First-principles data

- gaseous Ru(SiH2Cl)Cl3: PW6B95-D3(BJ)//ωB97X-D3(BJ) singlet energy relative to the triplet 8.6 kJ mol⁻¹
- gaseous Ru(NH2)2Cl4: PBE0-D3(BJ)//ωB97X-D3(BJ) (remark: the singlet is spin-contaminated, so the true gap may be twice this; spin-contaminated; a species has a lower, rearranged form) singlet energy relative to the triplet 3.1 kJ mol⁻¹
- gaseous RhO(hfac)(CO)2, hfac: hexafluoroacetylacetonate: r2SCAN-D4//ωB97X-D3(BJ) (remark: a species has a lower, rearranged form) singlet energy relative to the triplet 14.4 kJ mol⁻¹
- gaseous Ni((CH3)3CNH)Cl: PBE0-D3(BJ)//ωB97X-D3(BJ) (remark: the singlet is spin-contaminated, so the true gap may be twice this) singlet energy relative to the triplet 39.4 kJ mol⁻¹